Simulation summary

We ran r2SCAN-D4//ωB97X-D3(BJ) on gaseous GaMe(PH3) (name: methyl(phosphine)gallium) (remark: not checked against measurements) and found that its first vertical ionization energy is 7.24 eV and its adiabatic ionization energy is 6.76 eV.

We ran r2SCAN-D4//ωB97X-D3(BJ) on gaseous Al(O)H (name: hydridooxoaluminium) (remark: not checked against measurements) and found that its first vertical ionization energy is 10.00 eV, its adiabatic ionization energy is 9.74 eV, its adiabatic EA is 1.17 eV and its anion VDE is 1.75 eV.

When gaseous FeO2 (name: iron dioxide) is calculated with B2GP-PLYP-D3(BJ)//ωB97X-D3(BJ) (remark: the double hybrid and the other functionals disagree; a ground state's spin is unsure), the first vertical ionization energy is 11.42 eV.

When gaseous InH3(NMe3) (name: trihydrido(trimethylamine)indium) is calculated with PBE0-D3(BJ)//ωB97X-D3(BJ) (remark: not checked against measurements), the first vertical ionization energy is 9.25 eV and the adiabatic ionization energy (AIE) with the cation as a loose complex of fragments is 8.36 eV.

We ran ωB97M-V//ωB97X-D3(BJ) on gaseous GeH3(iBu) (name: isobutylgermane) (remark: not checked against measurements) and found that its first vertical ionization energy is 10.28 eV and its adiabatic ionization energy is 9.22 eV.

When gaseous ZnF(NH2) (name: amidofluorozinc) is calculated with r2SCAN-D4//ωB97X-D3(BJ) (remark: not checked against measurements), the first vertical ionization energy is 9.84 eV, the adiabatic ionization energy is 9.46 eV, the adiabatic EA is 0.34 eV and the anion VDE is 1.45 eV.

When gaseous GeMe3I (name: iodotrimethylgermane) is calculated with ωB97M-V//ωB97X-D3(BJ) (remark: not checked against measurements), the first vertical ionization energy is 8.95 eV, the adiabatic ionization energy is 8.62 eV and the adiabatic EA (anion relaxes to weakly associated fragments) is 0.19 eV.

When gaseous RhCp(CO)(SMe2) (name: carbonyl(cyclopentadienyl)(dimethyl sulfide)rhodium) is calculated with ωB97M-V//ωB97X-D3(BJ) (remark: not checked against measurements), the first vertical ionization energy is 6.64 eV, the adiabatic ionization energy is 6.31 eV, the adiabatic EA is 0.01 eV and the anion VDE is 0.83 eV.